Crystal, Space group, Case, Theory, Remark, Defect formation energy [eV]
Al9CuAg2, P4/mmm, "neutral Al vacancy (VAl) (site 3 of 4), 24-atom cell, from the pure elements", PET-OMAD-S (machine-learned potential), -, 0.34
IrRu3O8, C2/m, "neutral O vacancy (VO) (site 3 of 3), 24-atom cell, from the pure elements", r²SCAN, doubtful: it includes the strain energy of another functional's geometry, 3.95